Relaxed structures from a DFT study of CH3C(O)2CHC(CH3)O adsorbed on Ir(100)

They can include metastable forms and reference structures, such as a clean host or a free molecule. Learned potentials proposed many of the starting structures, and made any amorphous part.

A slab (C5H7Ir80O3), relaxed in rev-vdW-DF2 with the first 48 atoms held:
95
Lattice="10.9144 0 0 0 10.9144 0 0 0 25" pbc="T T F"
Ir 0 0 6
Ir 2.729 0 6
Ir 5.457 0 6
Ir 8.186 0 6
Ir 0 2.729 6
Ir 2.729 2.729 6
Ir 5.457 2.729 6
Ir 8.186 2.729 6
Ir 0 5.457 6
Ir 2.729 5.457 6
Ir 5.457 5.457 6
Ir 8.186 5.457 6
Ir 0 8.186 6
Ir 2.729 8.186 6
Ir 5.457 8.186 6
Ir 8.186 8.186 6
Ir 1.364 1.364 7.929
Ir 4.093 1.364 7.929
Ir 6.822 1.364 7.929
Ir 9.55 1.364 7.929
Ir 1.364 4.093 7.929
Ir 4.093 4.093 7.929
Ir 6.822 4.093 7.929
Ir 9.55 4.093 7.929
Ir 1.364 6.822 7.929
Ir 4.093 6.822 7.929
Ir 6.822 6.822 7.929
Ir 9.55 6.822 7.929
Ir 1.364 9.55 7.929
Ir 4.093 9.55 7.929
Ir 6.822 9.55 7.929
Ir 9.55 9.55 7.929
Ir 0 0 9.859
Ir 2.729 0 9.859
Ir 5.457 0 9.859
Ir 8.186 0 9.859
Ir 0 2.729 9.859
Ir 2.729 2.729 9.859
Ir 5.457 2.729 9.859
Ir 8.186 2.729 9.859
Ir 0 5.457 9.859
Ir 2.729 5.457 9.859
Ir 5.457 5.457 9.859
Ir 8.186 5.457 9.859
Ir 0 8.186 9.859
Ir 2.729 8.186 9.859
Ir 5.457 8.186 9.859
Ir 8.186 8.186 9.859
Ir 1.357 1.363 11.829
Ir 4.094 1.367 11.813
Ir 6.829 1.369 11.801
Ir 9.568 1.356 11.837
Ir 1.367 4.104 11.812
Ir 4.08 4.08 11.831
Ir 6.823 4.096 11.805
Ir 9.556 4.085 11.818
Ir 4.086 6.825 11.828
Ir 6.82 6.811 11.801
Ir 9.559 6.836 11.817
Ir 1.376 6.853 11.845
Ir 4.085 9.538 11.831
Ir 1.351 9.558 11.827
Ir 6.823 9.551 11.802
Ir 9.547 9.554 11.821
Ir 2.763 0.011 13.649
Ir 8.17 0 13.638
Ir 5.476 2.726 13.633
Ir 8.163 2.733 13.634
Ir 2.735 5.443 13.641
Ir 5.463 5.457 13.636
Ir 8.18 5.46 13.637
Ir 10.911 5.467 13.628
Ir 5.487 8.184 13.632
Ir 8.166 8.183 13.626
Ir 5.48 10.912 13.63
Ir 2.794 2.718 13.702
Ir 10.843 2.791 13.676
Ir 10.877 8.105 13.701
Ir 2.757 8.193 13.709
Ir 0.001 0.105 13.806
O 1.342 2.36 15.222
O 0.21 9.45 15.239
C 2.029 0.041 15.64
C 0.904 1.049 15.551
O 2.372 8.528 15.619
C 1.518 9.538 15.999
H 2.863 0.359 16.293
H 10.133 2.043 16.44
C 10.795 1.196 16.669
H 10.175 0.3 16.78
C 1.212 9.272 17.47
H 0.403 1.407 17.619
H 0.752 8.278 17.552
H 0.542 10.017 17.906
H 2.158 9.267 18.028

A slab (C5H7Ir80O3), relaxed in rev-vdW-DF2 with the first 48 atoms held:
95
Lattice="10.9144 0 0 0 10.9144 0 0 0 25" pbc="T T F"
Ir 0 0 6
Ir 2.729 0 6
Ir 5.457 0 6
Ir 8.186 0 6
Ir 0 2.729 6
Ir 2.729 2.729 6
Ir 5.457 2.729 6
Ir 8.186 2.729 6
Ir 0 5.457 6
Ir 2.729 5.457 6
Ir 5.457 5.457 6
Ir 8.186 5.457 6
Ir 0 8.186 6
Ir 2.729 8.186 6
Ir 5.457 8.186 6
Ir 8.186 8.186 6
Ir 1.364 1.364 7.929
Ir 4.093 1.364 7.929
Ir 6.822 1.364 7.929
Ir 9.55 1.364 7.929
Ir 1.364 4.093 7.929
Ir 4.093 4.093 7.929
Ir 6.822 4.093 7.929
Ir 9.55 4.093 7.929
Ir 1.364 6.822 7.929
Ir 4.093 6.822 7.929
Ir 6.822 6.822 7.929
Ir 9.55 6.822 7.929
Ir 1.364 9.55 7.929
Ir 4.093 9.55 7.929
Ir 6.822 9.55 7.929
Ir 9.55 9.55 7.929
Ir 0 0 9.859
Ir 2.729 0 9.859
Ir 5.457 0 9.859
Ir 8.186 0 9.859
Ir 0 2.729 9.859
Ir 2.729 2.729 9.859
Ir 5.457 2.729 9.859
Ir 8.186 2.729 9.859
Ir 0 5.457 9.859
Ir 2.729 5.457 9.859
Ir 5.457 5.457 9.859
Ir 8.186 5.457 9.859
Ir 0 8.186 9.859
Ir 2.729 8.186 9.859
Ir 5.457 8.186 9.859
Ir 8.186 8.186 9.859
Ir 1.371 1.359 11.841
Ir 4.082 1.352 11.844
Ir 6.816 1.371 11.8
Ir 9.544 1.37 11.803
Ir 1.365 4.09 11.805
Ir 4.084 4.072 11.822
Ir 6.814 4.097 11.805
Ir 9.542 4.102 11.801
Ir 1.354 6.848 11.834
Ir 4.085 6.833 11.813
Ir 6.824 6.814 11.802
Ir 9.559 6.836 11.829
Ir 6.829 9.549 11.798
Ir 1.368 9.559 11.832
Ir 4.087 9.564 11.835
Ir 9.578 9.546 11.851
Ir 8.17 0.007 13.628
Ir 5.476 2.732 13.64
Ir 8.176 2.733 13.629
Ir 10.883 2.758 13.619
Ir 10.906 5.44 13.632
Ir 2.729 5.458 13.63
Ir 5.463 5.456 13.635
Ir 8.181 5.455 13.634
Ir 5.484 8.176 13.629
Ir 8.158 8.184 13.636
Ir 5.492 10.913 13.631
Ir 10.867 0.035 13.696
Ir 2.733 2.821 13.703
Ir 2.773 8.078 13.7
Ir 10.888 8.168 13.729
Ir 2.786 10.892 13.739
O 2.513 9.442 15.247
O 2.363 1.345 15.368
O 0.443 8.4 15.656
C 0.485 10.791 15.74
C 1.131 1.173 15.826
C 1.245 9.465 16.002
H 10.465 10.765 16.32
H 0.972 3.239 16.447
C 0.604 2.245 16.733
H 10.421 2.244 16.76
C 1.65 9.323 17.468
H 2.182 8.37 17.597
H 0.969 2.017 17.754
H 2.317 10.147 17.756
H 0.755 9.325 18.104

A slab (C5H7Ir80O3), relaxed in rev-vdW-DF2 with the first 48 atoms held:
95
Lattice="10.9144 0 0 0 10.9144 0 0 0 25" pbc="T T F"
Ir 0 0 6
Ir 2.729 0 6
Ir 5.457 0 6
Ir 8.186 0 6
Ir 0 2.729 6
Ir 2.729 2.729 6
Ir 5.457 2.729 6
Ir 8.186 2.729 6
Ir 0 5.457 6
Ir 2.729 5.457 6
Ir 5.457 5.457 6
Ir 8.186 5.457 6
Ir 0 8.186 6
Ir 2.729 8.186 6
Ir 5.457 8.186 6
Ir 8.186 8.186 6
Ir 1.364 1.364 7.929
Ir 4.093 1.364 7.929
Ir 6.822 1.364 7.929
Ir 9.55 1.364 7.929
Ir 1.364 4.093 7.929
Ir 4.093 4.093 7.929
Ir 6.822 4.093 7.929
Ir 9.55 4.093 7.929
Ir 1.364 6.822 7.929
Ir 4.093 6.822 7.929
Ir 6.822 6.822 7.929
Ir 9.55 6.822 7.929
Ir 1.364 9.55 7.929
Ir 4.093 9.55 7.929
Ir 6.822 9.55 7.929
Ir 9.55 9.55 7.929
Ir 0 0 9.859
Ir 2.729 0 9.859
Ir 5.457 0 9.859
Ir 8.186 0 9.859
Ir 0 2.729 9.859
Ir 2.729 2.729 9.859
Ir 5.457 2.729 9.859
Ir 8.186 2.729 9.859
Ir 0 5.457 9.859
Ir 2.729 5.457 9.859
Ir 5.457 5.457 9.859
Ir 8.186 5.457 9.859
Ir 0 8.186 9.859
Ir 2.729 8.186 9.859
Ir 5.457 8.186 9.859
Ir 8.186 8.186 9.859
Ir 4.103 1.346 11.814
Ir 1.362 1.374 11.798
Ir 6.834 1.35 11.84
Ir 9.543 1.359 11.822
Ir 1.356 4.089 11.803
Ir 4.084 4.087 11.789
Ir 6.82 4.099 11.802
Ir 9.541 4.118 11.822
Ir 1.372 6.817 11.795
Ir 4.096 6.824 11.805
Ir 6.824 6.834 11.849
Ir 9.552 6.831 11.815
Ir 4.119 9.542 11.831
Ir 6.824 9.547 11.839
Ir 1.369 9.551 11.798
Ir 9.53 9.553 11.863
Ir 0.042 0.017 13.63
Ir 2.703 0 13.625
Ir 0.013 2.74 13.636
Ir 2.725 2.732 13.628
Ir 5.437 2.742 13.618
Ir 8.185 2.756 13.628
Ir 5.404 5.411 13.616
Ir 0.019 5.458 13.636
Ir 2.719 5.451 13.622
Ir 0.053 8.175 13.621
Ir 2.725 8.175 13.634
Ir 5.342 0.008 13.707
Ir 8.181 5.381 13.708
Ir 8.281 8.138 13.709
Ir 8.265 0.141 13.802
Ir 5.438 8.17 13.776
O 6.657 0.062 15.307
O 7.712 6.857 15.324
O 8.354 9.504 15.281
C 6.434 7.214 15.672
C 6.082 8.622 15.748
C 7.099 9.749 15.929
H 5.839 5.188 16.199
H 5.196 8.806 16.37
C 5.743 6.222 16.572
H 4.679 6.464 16.689
C 7.378 10.036 17.394
H 8.118 10.844 17.465
H 6.235 6.266 17.561
H 7.778 9.134 17.878
H 6.453 10.347 17.898

A slab (C5H7Ir80O3), relaxed in rev-vdW-DF2 with the first 48 atoms held:
95
Lattice="10.9144 0 0 0 10.9144 0 0 0 25" pbc="T T F"
Ir 0 0 6
Ir 2.729 0 6
Ir 5.457 0 6
Ir 8.186 0 6
Ir 0 2.729 6
Ir 2.729 2.729 6
Ir 5.457 2.729 6
Ir 8.186 2.729 6
Ir 0 5.457 6
Ir 2.729 5.457 6
Ir 5.457 5.457 6
Ir 8.186 5.457 6
Ir 0 8.186 6
Ir 2.729 8.186 6
Ir 5.457 8.186 6
Ir 8.186 8.186 6
Ir 1.364 1.364 7.929
Ir 4.093 1.364 7.929
Ir 6.822 1.364 7.929
Ir 9.55 1.364 7.929
Ir 1.364 4.093 7.929
Ir 4.093 4.093 7.929
Ir 6.822 4.093 7.929
Ir 9.55 4.093 7.929
Ir 1.364 6.822 7.929
Ir 4.093 6.822 7.929
Ir 6.822 6.822 7.929
Ir 9.55 6.822 7.929
Ir 1.364 9.55 7.929
Ir 4.093 9.55 7.929
Ir 6.822 9.55 7.929
Ir 9.55 9.55 7.929
Ir 0 0 9.859
Ir 2.729 0 9.859
Ir 5.457 0 9.859
Ir 8.186 0 9.859
Ir 0 2.729 9.859
Ir 2.729 2.729 9.859
Ir 5.457 2.729 9.859
Ir 8.186 2.729 9.859
Ir 0 5.457 9.859
Ir 2.729 5.457 9.859
Ir 5.457 5.457 9.859
Ir 8.186 5.457 9.859
Ir 0 8.186 9.859
Ir 2.729 8.186 9.859
Ir 5.457 8.186 9.859
Ir 8.186 8.186 9.859
Ir 1.362 1.371 11.818
Ir 4.091 1.358 11.801
Ir 6.823 1.358 11.818
Ir 9.561 1.379 11.849
Ir 1.344 4.087 11.841
Ir 4.084 4.097 11.804
Ir 6.82 4.105 11.815
Ir 9.553 4.094 11.822
Ir 1.351 6.803 11.832
Ir 4.093 6.825 11.807
Ir 6.834 6.816 11.837
Ir 9.548 6.829 11.821
Ir 1.37 9.544 11.8
Ir 4.101 9.541 11.809
Ir 6.836 9.566 11.839
Ir 9.537 9.57 11.83
Ir 5.433 0 13.634
Ir 2.753 2.721 13.631
Ir 5.437 2.725 13.623
Ir 8.143 2.739 13.643
Ir 2.742 5.459 13.637
Ir 5.436 5.457 13.638
Ir 0.003 8.199 13.633
Ir 2.732 8.188 13.638
Ir 5.453 8.187 13.642
Ir 8.186 8.184 13.645
Ir 0.036 10.884 13.627
Ir 2.735 10.908 13.629
Ir 8.183 0.004 13.731
Ir 0.035 2.684 13.709
Ir 8.128 5.445 13.699
Ir 0.047 5.487 13.704
O 9.527 5.08 15.22
C 8.363 2.93 15.709
O 10.762 3.107 15.651
O 8.322 0.488 15.788
C 9.638 3.807 16.009
H 7.487 3.467 16.123
C 8.375 1.585 16.389
C 9.801 4.321 17.438
H 10.617 5.055 17.436
H 8.882 4.816 17.779
C 8.388 1.478 17.886
H 10.069 3.51 18.124
H 7.853 0.57 18.19
H 9.435 1.378 18.219
H 7.957 2.362 18.369

A slab (C5H7Ir80O3), relaxed in rev-vdW-DF2 with the first 48 atoms held:
95
Lattice="10.9144 0 0 0 10.9144 0 0 0 25" pbc="T T F"
Ir 0 0 6
Ir 2.729 0 6
Ir 5.457 0 6
Ir 8.186 0 6
Ir 0 2.729 6
Ir 2.729 2.729 6
Ir 5.457 2.729 6
Ir 8.186 2.729 6
Ir 0 5.457 6
Ir 2.729 5.457 6
Ir 5.457 5.457 6
Ir 8.186 5.457 6
Ir 0 8.186 6
Ir 2.729 8.186 6
Ir 5.457 8.186 6
Ir 8.186 8.186 6
Ir 1.364 1.364 7.929
Ir 4.093 1.364 7.929
Ir 6.822 1.364 7.929
Ir 9.55 1.364 7.929
Ir 1.364 4.093 7.929
Ir 4.093 4.093 7.929
Ir 6.822 4.093 7.929
Ir 9.55 4.093 7.929
Ir 1.364 6.822 7.929
Ir 4.093 6.822 7.929
Ir 6.822 6.822 7.929
Ir 9.55 6.822 7.929
Ir 1.364 9.55 7.929
Ir 4.093 9.55 7.929
Ir 6.822 9.55 7.929
Ir 9.55 9.55 7.929
Ir 0 0 9.859
Ir 2.729 0 9.859
Ir 5.457 0 9.859
Ir 8.186 0 9.859
Ir 0 2.729 9.859
Ir 2.729 2.729 9.859
Ir 5.457 2.729 9.859
Ir 8.186 2.729 9.859
Ir 0 5.457 9.859
Ir 2.729 5.457 9.859
Ir 5.457 5.457 9.859
Ir 8.186 5.457 9.859
Ir 0 8.186 9.859
Ir 2.729 8.186 9.859
Ir 5.457 8.186 9.859
Ir 8.186 8.186 9.859
Ir 1.367 1.338 11.843
Ir 9.568 1.346 11.839
Ir 4.105 1.37 11.807
Ir 6.814 1.35 11.838
Ir 1.361 4.09 11.797
Ir 4.101 4.103 11.794
Ir 6.83 4.094 11.798
Ir 9.546 4.087 11.799
Ir 1.364 6.822 11.819
Ir 4.085 6.83 11.818
Ir 6.826 6.822 11.797
Ir 9.558 6.828 11.812
Ir 1.36 9.54 11.819
Ir 4.088 9.539 11.835
Ir 6.806 9.572 11.841
Ir 9.575 9.558 11.847
Ir 8.191 2.735 13.634
Ir 0.002 2.752 13.635
Ir 2.732 2.767 13.613
Ir 5.471 2.778 13.625
Ir 2.731 5.443 13.622
Ir 10.907 5.431 13.622
Ir 5.462 5.46 13.631
Ir 8.182 5.452 13.63
Ir 5.481 8.155 13.633
Ir 8.168 8.18 13.63
Ir 0.019 0.015 13.74
Ir 5.483 0.02 13.736
Ir 8.192 0.005 13.656
Ir 2.768 0.071 13.709
Ir 2.757 8.142 13.705
Ir 10.807 8.141 13.705
O 1.239 8.28 15.233
C 2.816 9.938 15.613
O 4.872 0.236 15.669
O 0.41 10.478 15.666
C 3.515 0.29 15.762
H 3.5 9.085 15.775
C 1.383 9.579 16.01
H 3.377 2.382 16.253
H 1.884 1.434 16.596
C 2.982 1.414 16.606
C 1.224 9.203 17.475
H 3.337 1.268 17.642
H 0.22 8.785 17.631
H 1.976 8.455 17.761
H 1.341 10.098 18.102
